HSE12 predicts that AmOCl (space group P4/nmm, tetragonal) has a largest atomic spin magnetic moment of 5.393 Bohr magnetons.

optB88-vdW predicts that an As dopant on a Sn site (AsSn) in SrIr2SnSb (space group P4/nmm, tetragonal) (dopant: As, 25%) has an electronic DOS in a window of about ±0.4 eV centered on the Fermi energy of 0.577 states/eV per atom.

HSE06 hybrid DFT predicts that Pb4CdTe5 (100) (space group C2/m, monoclinic) (7.7 Å thick film) has an E_vac − E_CBM of 3.98 eV.

DFT (PBEsol) predicts that a Zn dopant on an In site (ZnIn) (site 4 of 5) in In5Ga2As7 (space group Cm, monoclinic) (1 out of 15) has a theoretical gap between the highest occupied and lowest unoccupied levels of 0.000 eV.

HISS predicts that Pd7SnGe2 (100) (space group I4/mmm, tetragonal) (8.0 Å thick film) has an electronic DOS in a window of about ±0.2 eV centered on the Fermi energy of 0.350 states/eV per atom.

r2SCAN meta-GGA predicts that the (010) surface of Y3GaSi3 (space group Imm2) (10.4 Å film) has a surface energy σ of 1.60 J/m2.

r2SCAN meta-GGA predicts that the (100) surface of Zr4NiGa (space group I422) (6.7 Å film) has an electronic DOS in a window of about ±0.2 eV centered on the Fermi energy of 0.935 states/eV per atom.

r2SCAN meta-GGA predicts that a vanadium dopant on a Ti site in Sc3Ti2TaN6 (space group C2/m, monoclinic) (1 out of 6) (remark: doubtful) has a largest atomic spin magnetic moment of 1.676 Bohr magnetons.

PBEsol+DMFT predicts that NbFeNi2 (100) (space group I4/mmm, tetragonal) (3.6 Å thick film) has a maximum long-time d-shell magnetic moment in the paramagnetic phase of 0.938 Bohr magnetons, a largest instantaneous d-electron local moment of 2.045 Bohr magnetons and a ratio of the quasiparticle effective mass to the band mass of 1.779.

DFT (PBEsol) predicts that Sc5CuSe8 (space group F-43m) has a V/N of 23.6 A^3/atom.

HSE06 hybrid DFT gives Be4B (100) (space group P4/nmm, tetragonal) (8.3 Å thick film) (remark: doubtful: it includes the strain energy of another functional's geometry) a surface energy σ of 2.20 J/m2.

optB88-vdW gives a slab cut parallel to the (010) plane of Hf2ZrIn3 (~13 Å slab cut parallel to {110} of the tetragonal parent structure, with Cd occupying the outermost In sites) an electronic DOS in a window of about ±0.2 eV centered on the Fermi energy of 0.879 states/eV per atom.

N12-SX predicts that Ag2ClBr (100) (space group Fmm2, orthorhombic) (16.8 Å thick film) has an E_vac − E_CBM of 3.98 eV.

DFT-LDA gives a Pb dopant on a Si site (PbSi) in Y2RuFeSi2 (space group P-4m2, tetragonal) (1 out of 8) (remark: doubtful: it includes the strain energy of another functional's geometry) an energy of substitution of 2.00 eV.

OFR2 predicts that Sc2Pt5Zn (100) (space group Pbam, orthorhombic) (13.9 Å thick film) (remark: doubtful: it includes the strain energy of another functional's geometry) has a surface energy σ of 2.10 J/m2.

DFT (PBEsol) predicts that BaSr (10-10) (space group P-3m1, trigonal) (11.0 Å thick film) (remark: doubtful) has an electronic DOS in a window of about ±0.2 eV centered on the Fermi energy of 1.765 states/eV per atom.

HSE06 hybrid DFT gives CsGaP (100) (space group Immm, orthorhombic) (3.8 Å thick film) a theoretical direct band gap of 2.215 eV.

r2SCAN+D3(BJ) gives an isolated sheet of RhSb3S8 (space group R-3m, rhombohedral) (1L nanosheet) an electronic DOS in a window of about ±0.2 eV centered on the Fermi energy of 0.481 states/eV per atom.

r2SCAN+D3(BJ)-ATM predicts that a Sb dopant on a Ca site (SbCa) (site 2 of 2) in two-layer pseudowollastonite (CaSiO3) (1 out of 6) has a net μ_spin per cell of 1 Bohr magnetons and a largest atomic spin magnetic moment of 0.165 Bohr magnetons.

r2SCAN meta-GGA gives Ti4AuZn (space group P4/mmm, tetragonal) an electronic DOS in a window of about ±0.2 eV centered on the Fermi energy of 0.619 states/eV per atom.

r2SCAN meta-GGA gives a neutral O monovacancy (VO) (site 1 of 6) in CuZn2WO6 (space group P1, triclinic) (cell size N_atoms = 30) a net μ_spin per cell of 1 Bohr magnetons and a largest atomic spin magnetic moment of 0.478 Bohr magnetons.

PBEsol+DMFT predicts that a (100) film of CaNiPN (about 7 Å thick (on the ordered crystal's own axes)) has a theoretical band gap of 0.00 eV.

r2SCAN meta-GGA gives TiWCo4Ni2 (space group Pmm2, orthorhombic) (remark: doubtful) a V/N of 11.4 A^3/atom.

r2SCAN meta-GGA gives a neutral V-on-Ta antisite (site 1 of 3) in Ta3V4Sn (space group P4/mmm) (32-atom cell) an average nearest-neighbor outward relaxation at the defect site of -0.062 Å and a largest atomic shift in the host crystal of 0.064 Å.

DFT (PBEsol) gives Ag5AuSn2 (space group Amm2, orthorhombic) (remark: doubtful) an electronic DOS in a window of about ±0.4 eV centered on the Fermi energy of 0.304 states/eV per atom.

GAM gives HfPdNiAl (space group P6_3mc, hexagonal) an electronic DOS in a window of about ±0.2 eV centered on the Fermi energy of 0.597 states/eV per atom.

MACE-MPA-0 (machine-learned potential) gives a neutral As monovacancy (VAs) in NiZnAs (space group F-43m, cubic) (supercell size: 24 atoms, reference: pure elements) a formation enthalpy of 2.06 eV.

HSE06 hybrid DFT predicts that Au3Cu2In (010) (space group Cmmm, orthorhombic) (19.4 Å thick film) has an electronic DOS in a window of about ±0.2 eV centered on the Fermi energy of 0.252 states/eV per atom.

BEEF-vdW gives RbCuCl3 (100) (space group I4/mcm, tetragonal) (3.5 Å thick film) (remark: doubtful: the k-mesh, or the interpolation on it, may be too coarse) an electronic DOS in a window of about ±0.2 eV centered on the Fermi energy of 0.015 states/eV per atom.

r2SCAN meta-GGA gives Zn4Si4Bi6SbP (space group P1, triclinic) a V/N of 28.4 A^3/atom.

HSE06 hybrid DFT predicts that a Si dopant on an Al site (SiAl) in In2Ga3AlSb6 (space group Pm, monoclinic) (1 out of 4) has a theoretical largest Eg near the Fermi energy of 0.399 eV and a theoretical gap between the highest occupied and lowest unoccupied levels of 0.000 eV.

N12 predicts that an isolated sheet of YFBr2 (space group P6_3/mmc, hexagonal) (3-layer slab) has an ionization energy of 7.28 eV.